DFT results

HSE run on an O vacancy with added H near the interface of amorphous HfO2 on amorphous SiO2, 5.5 Å into the amorphous SiO2 from interface 1 (remark: one site in one model; the passivant doesn't stay bonded at the defect; its depth differs with its charge; not checked against measurements) finished: H dissociation energy to interstitial H 4.0 Å into a-SiO2, EF at the CBM of a-HfO2 = 0.15 eV